Crystal & Case & Functional & Remark & Result \\
\hline
bare Ru(0001) & reaction MoO2Cl2 → MoOCl2* + O* at a full inhibitor layer of ethanol (bound by EtOH → C2H5O* + ½ H2; 5.7 per nm²), less one molecule per cell,, 1.57 nm² cell, gas at 10 Pa & transition-state theory on r2SCAN+rVV10 & not checked against measurements; from a constrained structure, not a true saddle; the inhibitors move aside, over an unknown barrier; the rate leaves out the wait in a deeper state, so may be far too fast; the top may be a constrained point on the way into the layer; with estimated vibrations & base-10 logarithm of the reverse rate coefficient in s⁻¹ at 400 °C -5.1; log10 of the probability of reaction per gas-surface collision at 400 °C -0.7 \\
bare TiN(100) slab & reaction [C2H3O2]* + WCl5 → Cl* + [C2H3O2]WCl4* at a full inhibitor layer of acetic acid (bound by AcOH → C2H3O2* + ½ H2; 5.6 per nm²), surface cell area 1.78 nm², p = 10 Pa & transition-state theory on optB88-vdW//r2SCAN+rVV10 & not checked against measurements; an unconfirmed saddle; each molecule is taken to wait as the bound ion; in the adsorbed product the ligand only bridges to the surface; with estimated vibrations & base-10 logarithm of the reverse rate coefficient in s⁻¹ at 400 °C 10.6 \\
bare W(110) slab & reaction CH3O3S* + H2O → MeSO3H + OH* at a full inhibitor layer of methanesulfonic acid (bound by MeSO3H → CH3SO3* + ½ H2; 6.1 per nm²), surface cell area 1.48 nm², p = 10 Pa & transition-state theory on r2SCAN+rVV10 & this method missed its lab check on layers' densities and losses; a higher saddle may lie on the way; a lower path may exist; the top comes before the co-reactant splits & base-10 logarithm of the reverse rate coefficient in s⁻¹ at 250 °C 10.1; log10 of the probability of reaction per gas-surface collision at 250 °C -10.2 \\
bare Mo(110) slab & reaction Hf(MeCp)2Me(OMe) → Hf(MeCp)2Me* + OMe* (Hf(MeCp)2Me(OMe) = methoxo(methyl)bis(methylcyclopentadienyl)hafnium), surface cell area 1.12 nm², p = 10 Pa & transition-state theory on r2SCAN+rVV10 & this method missed its lab check on sticking probabilities; a higher saddle may lie on the way; crowded by its periodic images; other bonds change too & base-10 logarithm of the reverse rate coefficient in s⁻¹ at 250 °C 3.0 \\
amorphous HfO2 with 6.7 OH/nm² & reaction O-H* + Hf(OtBu)4 → O-Hf(OtBu)3* + tBuOH (Hf(OtBu)4 = tetrakis(tert-butoxo)hafnium) at a full inhibitor layer of acetylacetone (enol) (bound by Hacac + OH* → C5H7O2* + H2O; 3.3 per nm²), less one molecule per cell,, surface cell area 1.19 nm², p = 10 Pa & transition-state theory on HSE06-D3(BJ)//r2SCAN+rVV10 & not checked against measurements; a surface atom is drawn up, over an unknown barrier; an unconfirmed saddle; one patch of a glass that a learned potential made; with estimated vibrations & base-10 logarithm of the reverse rate coefficient in s⁻¹ at 250 °C 9.9; log10 of the probability of reaction per gas-surface collision at 250 °C -22.4 \\
bare Cu(111) & reaction Hf(NMe2)4 → C8H23HfN4* + H* (by C-H scission; Hf(NMe2)4 = tetrakis(dimethylamido)hafnium) at a full inhibitor layer of pivalic acid (bound by tBuCOOH → C5H9O2* + ½ H2; 3.4 per nm²), 1.48 nm² cell, gas at 10 Pa & transition-state theory on r2SCAN+rVV10 & not checked against measurements; a product has no bond to the surface, and might desorb; the inhibitors move aside, over an unknown barrier; with estimated vibrations & base-10 logarithm of the reverse rate coefficient in s⁻¹ at 250 °C 8.6 \\
a-Si3N4 with 4.3 NH2/nm² and 4.3 NH/nm² & reaction N-H* + MoO2Br2 → N-MoO2Br* + HBr at a full inhibitor layer of acetylacetone (enol) (bound by Hacac + NH2* → C5H7O2* + NH3; 3.4 per nm²), surface cell area 1.16 nm², p = 10 Pa & transition-state theory on HSE06-D3(BJ)//r2SCAN+rVV10 & not checked against measurements; a higher saddle may lie on the way; an unconfirmed saddle; its edge-sharing tetrahedra may be unusually reactive; one patch of a glass that a learned potential made; other bonds change too; the slab has a lower form; with estimated vibrations & base-10 logarithm of the reverse rate coefficient in s⁻¹ at 400 °C 4.3 \\
amorphous SiO2 with 4.1 OH/nm² & reaction Ru(tmm)(CO)3 → Ru(tmm)(CO)2* + CO (Ru(tmm)(CO)3 = tricarbonyl(trimethylenemethane)ruthenium) at a full inhibitor layer of methanesulfonic acid (bound by MeSO3H + OH* → CH3SO3* + H2O; 3.4 per nm²), less one molecule per cell,, surface cell area 1.45 nm², p = 10 Pa & transition-state theory on r2SCAN+rVV10 & not checked against measurements; a product has no bond to the surface, and might desorb; one patch of a glass that a learned potential made; the slab has a lower form; with estimated vibrations & base-10 logarithm of the reverse rate coefficient in s⁻¹ at 250 °C 11.2; Arrhenius activation energy for desorption of the gaseous product at 250 °C 0.26 eV; log10 of the pre-exponential of the product desorption step in s⁻¹ at 250 °C 15.1; 250 °C desorption rate constant of the gaseous product, as log10(k/s⁻¹) 12.6 \\
amorphous Al2O3 with 7.2 OH/nm² & reaction O-H* + Hf(NO3)4 → O-Hf(NO3)3* + HNO3, surface cell area 1.11 nm², p = 10 Pa & transition-state theory on ωB97M-V//r2SCAN+rVV10 & r2SCAN+rVV10 missed its lab check on sticking probabilities; one patch of a glass that a learned potential made; other bonds change too; the slab has a lower form & base-10 logarithm of the reverse rate coefficient in s⁻¹ at 250 °C 10.8; log10 of the probability of reaction per gas-surface collision at 250 °C 0.0 \\
Co native oxide surface model: wurtzite CoO(0001), 5.7 OH/nm², all bridging & reaction OH* + aniline → NHPh* + H2O, surface cell area 1.40 nm², p = 10 Pa & transition-state theory on HSE06-D3(BJ)//r2SCAN+rVV10 & r2SCAN+rVV10 missed its lab check on sticking probabilities & base-10 logarithm of the reverse rate coefficient in s⁻¹ at 250 °C 12.9; log10 of the probability of reaction per gas-surface collision at 250 °C -2.3 \\
bare Pt(111) slab & reaction Ru(dmbd)(CO)3 → Ru(dmbd)(CO)2* + CO* (Ru(dmbd)(CO)3 = tricarbonyl(2,3-dimethylbutadiene)ruthenium), surface cell area 1.07 nm², p = 10 Pa & transition-state theory on rev-vdW-DF2//r2SCAN+rVV10 & this method missed its lab check on sticking probabilities; its electronic state is in doubt & base-10 logarithm of the reverse rate coefficient in s⁻¹ at 250 °C 0.6; log10 of the probability of reaction per gas-surface collision at 250 °C 0.0 \\
hydroxylated monoclinic ZrO2(-111) facet bearing 4.5 bridging OH groups per square nanometer & reaction O-H* + Hf(MeCp)2Me(OMe) → O-Hf(MeCp)2Me* + MeOH (Hf(MeCp)2Me(OMe) = methoxo(methyl)bis(methylcyclopentadienyl)hafnium), surface cell area 1.33 nm², p = 10 Pa & transition-state theory on ωB97M-V//r2SCAN+rVV10 & r2SCAN+rVV10 missed its lab check on sticking probabilities; a lower path may exist & base-10 logarithm of the reverse rate coefficient in s⁻¹ at 250 °C 4.6; log10 of the probability of reaction per gas-surface collision at 250 °C 0.0 \\